Simulation summary

With optB88-vdW//r2SCAN+rVV10, we obtain for the reaction Ru(dmbd)(CO)3 → C9H9O3Ru* + H* (by C-H scission; Ru(dmbd)(CO)3 = tricarbonyl(2,3-dimethylbutadiene)ruthenium) on clean W(110) surface (1.13 nm² cell) (remark: r2SCAN+rVV10 missed its lab check on barriers) an activation barrier (from the adsorbed state) of 0.97 eV and a transition-state energy (relative to the separated reactants) of -3.77 eV.